Formula & Space group & Case & Theory & Remark & Result \\
\hline
Pb3CdSe3Te & R3m, no. 160 & neutral Te_Se (site 1 of 3), simulation box of 32 atoms & GGA-PBEsol & - & calculated largest eigenvalue gap in the neighborhood of the Fermi level 0.460 eV; calculated energy separation between the highest filled and lowest empty states 0.460 eV \\
Sn2Ge3Se4Te & Cm, no. 8 & - & HSE & - & ΔHf -0.22 eV/atom \\
SrPtCuAs2 & P4/nmm, no. 129 & - & LDA & - & DOS near EF (about ±0.4 eV) 0.281 states/eV per atom \\
(100)-oriented TaVO5 surface & P4/n, no. 85 & film thickness 10.2 Å & HSE & doubtful: the cell's symmetry or starting geometry may have kept it from a lower structure & calculated energy band gap 2.76 eV \\
(110)-oriented MoMn2Ga surface & P4/mmm, no. 123 & film thickness 6.3 Å & WC & doubtful: it includes the strain energy of another functional's geometry & surface energy γ 2.12 J/m² \\
Pb2CdO2Cl2 & C2/m, no. 12 & - & r²SCAN+rVV10 & - & hole effective mass mh* harmonically averaged over directions 1.408 mₑ \\
Mg3GaAlN4 & Cc, no. 9 & In_Al, 1 out of 4 & GGA-PBEsol & - & ΔE_sub 3.66 eV \\
Li2TlMnBr6 & P-1, no. 2 & - & B1WC & - & calculated largest eigenvalue gap in the neighborhood of the Fermi level 1.627 eV; highest spin magnetic moment among all atomic sites 3.959 μB \\